{"formula": "monoclinic Al3In3As4Sb2", "sg": "Cm", "case": "Pb dopant on an In site (Pb_{In}) (next to 2 As and 2 Sb), 1 in 9", "xc": "HSE06", "theoretical maximum gap around the Fermi energy [eV]": 0.488, "theoretical energy gap between occupied and unoccupied states [eV]": 0.000}
{"formula": "HfVO4", "case": "(001) film, about 10 Å thick ({110} on the underlying tetragonal axes), with Se for the outermost O", "xc": "r²SCAN", "remark": "doubtful", "work function [eV]": 6.19}